[r2SCAN] Cd5STeSe3 in Pm, No. 6: average volume per atom = 29.4 A^3/atom
[SevenNet-l3i5 (machine-learned potential)] CsTiO6I in P312, No. 149: enthalpy of formation = -1.56 eV/atom
[r2SCAN] Ti9ZnIn2 in P4/mmm, No. 123: a-axis length = 4.111 Å, length of lattice vector c = 12.28 Å
[HISS] SrAu2ZnSn(100) surface in I-4m2, No. 119, 11.0 Å film (remark: doubtful: it includes the strain energy of another functional's geometry): E_surf = 0.83 J/m²